compound & space group & case & theory & remark & result \\
\hline
Zr$_3$HfF$_8$ & R3m, no. 160 & - & rVV10 & - & volume 14 Å³/atom \\
Si$_3$C & P3m1, no. 156 & at 20 GPa & HSE & doubtful: the cell's symmetry or starting geometry may have kept it from a lower structure & density of states within about 0.2 eV of the Fermi level 0.265 states/eV per atom; mean Fermi velocity 9.929 10⁵ m/s \\